Simulation summary

rutile TiO2 with 3 Sb for Ti and 1 Li for Ti in 16 formula units, lowest arrangement found, stress-free, space group C2
functional: r2SCAN+rVV10
remark: not checked against measurements; the rutile cell can't hold a distortion that may lower it
O-projected weight of the valence band edge: 0.99
normalised weight w_Ti at the conduction band edge: 0.89
normalised weight w_O at the conduction band edge: 0.08

BaTiO$_3$ in the perovskite structure with 6 La and 6 Al substituting for Ba and Ti, respectively, per 8 f.u., one quasi-random cell, stress-free, space group Ama2
functional: r2SCAN+rVV10
remark: not checked against measurements
O-projected weight of the valence band edge: 0.96
normalised weight w_Ti at the conduction band edge: 0.84
normalised weight w_O at the conduction band edge: 0.12

rutile TiO2 with 2 In for Ti and 1 O vacancy in 16 formula units, lowest arrangement found, stress-free, space group P1
functional: r2SCAN+rVV10
remark: not checked against measurements; the rutile cell can't hold a distortion that may lower it
O-projected weight of the valence band edge: 0.99
normalised weight w_Ti at the conduction band edge: 0.91
normalised weight w_O at the conduction band edge: 0.08

(001)-oriented anatase TiO$_2$/SnO$_2$ superlattice, 2 + 1 cation planes per period, cell relaxed to zero stress, I41/amd
functional: r2SCAN+rVV10
remark: not checked against measurements
O-projected weight of the valence band edge: 0.96
normalised weight w_Ti at the conduction band edge: 0.98

anatase cell of 16 TiO$_2$ units with indium replacing 1 of the titanium atoms and 1 H in the interstices, min-energy config. found, stress = 0, SG Pm
functional: r2SCAN+rVV10
remark: not checked against measurements
O-projected weight of the valence band edge: 0.96
normalised weight w_Ti at the conduction band edge: 0.97